Formula	Space group	Case	Functional	Remark	Result
zinc-blende SiGe	F-43m	Mn-on-Si substitution, atomically ordered alloy, global-minimum geometry for each charge state q	DD-r2SCAN	not checked against measurements	isotropic elastic dipole in charge state -2 with the Fermi level at the VBM (positive for lattice expansion) 4.2 eV
calcium fluoride	Fm-3m	F vacancy defect, ground-state configuration in each charge state	DD-r2SCAN	not checked against measurements	isotropic elastic dipole in charge state +1 with the Fermi level at the VBM (positive for lattice expansion) 0.4 eV
fcc rhodium	-	substitutional Ti atom	PBEsol	this method missed its lab check	diagonal component of the isotropic elastic dipole tensor, P11 = P22 = P33 (positive for lattice expansion) 1.9 eV
rock-salt ZrN	Fm-3m	vacancy of Zr	PBEsol	not checked against measurements	diagonal component of the isotropic elastic dipole tensor, P11 = P22 = P33 (positive for lattice expansion) -5.1 eV
3C-SiC	F-43m	Co on Si's site, in its lowest form at each charge	HSE06	not checked against measurements	isotropic elastic dipole in charge state +1 with the Fermi level at the VBM (positive for lattice expansion) -1.0 eV
Mo	Im-3m	W on Mo's site	PBEsol	this method missed its lab check	diagonal component of the isotropic elastic dipole tensor, P11 = P22 = P33 (positive for lattice expansion) 0.7 eV
fcc copper	-	H interstitial, in the lowest-energy configuration along its migration path	r2SCAN	the same calculation in PBEsol missed its lab check	diagonal component of the isotropic elastic dipole tensor, P11 = P22 = P33 (positive for lattice expansion) 2.6 eV
FeSi-type cobalt monosilicide	-	Fe-on-Co substitution	r2SCAN	not checked against measurements	diagonal component of the isotropic elastic dipole tensor, P11 = P22 = P33 (positive for lattice expansion) 2.3 eV
B2 nickel monoaluminide	Pm-3m	Mn-on-Ni substitution	r2SCAN	not checked against measurements	diagonal component of the isotropic elastic dipole tensor, P11 = P22 = P33 (positive for lattice expansion) 5.3 eV
cubic diamond (carbon)	-	substitutional Na atom, ground-state configuration in each charge state	r2SCAN	-	principal value of the isotropic elastic dipole tensor, P, for q = 0 (positive = expansive) 29.6 eV
diamond cubic silicon	-	Zn interstitial, ground-state configuration in each charge state	HSE06	-	isotropic elastic dipole in charge state +1 with the Fermi level at the VBM (positive for lattice expansion) 6.7 eV
silver	Fm-3m	substitutional S atom	RPBE	the same calculation in PBEsol missed its lab check	diagonal component of the isotropic elastic dipole tensor, P11 = P22 = P33 (positive for lattice expansion) 0.2 eV
periclase (magnesium oxide)	-	Mg vacancy defect, ground-state configuration in each charge state	DD-r2SCAN	not checked against measurements	isotropic elastic dipole in charge state -2 with the Fermi level at the VBM (positive for lattice expansion) 5.1 eV
cubic boron nitride	-	Li interstitial, in the lowest-energy configuration along its migration path	r2SCAN	not checked against measurements	isotropic elastic dipole in charge state +1 with the Fermi level at the VBM (positive for lattice expansion) 14.4 eV
B2 ruthenium aluminide	Pm-3m	Al vacancy defect	r2SCAN	not checked against measurements	diagonal component of the isotropic elastic dipole tensor, P11 = P22 = P33 (positive for lattice expansion) -6.2 eV
fluorite-type nickel disilicide	-	Ge-on-Si substitution	RPBE	not checked against measurements	diagonal component of the isotropic elastic dipole tensor, P11 = P22 = P33 (positive for lattice expansion) 3.4 eV
cubic boron arsenide	-	Na interstitial, in the lowest-energy configuration along its migration path	r2SCAN	not checked against measurements	isotropic elastic dipole in charge state +1 with the Fermi level at the VBM (positive for lattice expansion) 15.2 eV
body-centered cubic tantalum	-	substitutional W atom	r2SCAN	the same calculation in PBEsol missed its lab check	diagonal component of the isotropic elastic dipole tensor, P11 = P22 = P33 (positive for lattice expansion) -3.1 eV
cubic titanium carbide	-	Si-on-C substitution	r2SCAN	not checked against measurements	diagonal component of the isotropic elastic dipole tensor, P11 = P22 = P33 (positive for lattice expansion) 18.0 eV
cubic indium phosphide	F-43m	Cl-on-P substitution, ground-state configuration in each charge state	r2SCAN	-	isotropic elastic dipole in charge state +2 with the Fermi level at the VBM (positive for lattice expansion) 6.6 eV
Au	Fm-3m	interstitial F, in the lowest form on its migration path	RPBE	the same calculation in PBEsol missed its lab check	diagonal component of the isotropic elastic dipole tensor, P11 = P22 = P33 (positive for lattice expansion) 16.0 eV
bcc iron	-	substitutional Sb atom	PBEsol	the same calculation in RPBE missed its lab check	diagonal component of the isotropic elastic dipole tensor, P11 = P22 = P33 (positive for lattice expansion) 12.6 eV
diamond-cubic Ge	Fd-3m	interstitial Ru, in the lowest form on its migration path	DD-r2SCAN	the same calculation in r2SCAN missed its lab check	principal value of the isotropic elastic dipole tensor, P, for q = 0 (positive = expansive) 3.9 eV
body-centered cubic niobium	-	substitutional Cu atom	RPBE	the same calculation in PBEsol missed its lab check	diagonal component of the isotropic elastic dipole tensor, P11 = P22 = P33 (positive for lattice expansion) -5.4 eV